Simulation summary

| compound | space group | system | theory | remark | result |
|---|---|---|---|---|---|
| Ti4C2AsP | P-6m2 | on the lattice of Ti4C2SbP | hybrid DFT (HSE06) | - | calculated band gap 0.00 eV |
| SrTaIr2Al | I-4m2 | - | PET-MAD-S 1.6 (machine-learned potential) | - | lowest optical phonon at the zone centre (negative if imaginary) 122.8 cm⁻¹ |
| tetragonal Rh5IrV2 | I4/mmm, No. 139 | - | DFT-PBEsol | - | longitudinal speed of sound in a polycrystal 6.603 km/s; transverse speed of sound in a polycrystal 3.861 km/s; elastic Debye temperature 537.9 K |
| rhombohedral NiPtTi2Ge2 | R3m, No. 160 | +2% strain applied along the [0001] axis | DFT-PBEsol | - | lowest optical phonon at the zone centre (negative if imaginary) 110.7 cm⁻¹ |
| orthorhombic Pt2YCa | Amm2, No. 38 | - | DFT-PBEsol | - | formation energy -1.01 eV per atom |
| trigonal Zn2SSe | P3m1, No. 156 | uniaxially strained by +2.25% along [0001], zero transverse strain | DFT (r2SCAN) | - | mean distance to the nearest neighbour 2.386 Å; shortest distance from S to its first shell of neighbours 2.362 Å; longest distance from S to its first shell of neighbours 2.380 Å |
| Li2GaBSe4 | I-4 | - | DFT (r2SCAN) | - | static dielectric constant 8.1 |
| trigonal SnSi5C6 | P3m1, No. 156 | - | GFN1-xTB (tight binding) | - | volume 11.6 Å³ per atom |
| rhombohedral Rb3SbTe3 | R3m, No. 160 | - | hybrid DFT (HSE06) | - | formation energy -0.85 eV per atom |
| orthorhombic AgCuCaBa | Amm2, No. 38 | - | DFT-PBEsol | without LO-TO splitting | highest zone-center phonon frequency 155 cm⁻¹ |
| rhombohedral Ga4CdP4Te | R3m, No. 160 | - | DFT-PBEsol | - | lowest optical phonon at the zone centre (negative if imaginary) 21.19 cm⁻¹ |
| hexagonal IrZrP | P-62m, No. 189 | - | PET-MAD-S 1.6 (machine-learned potential) | - | bulk modulus 195 GPa |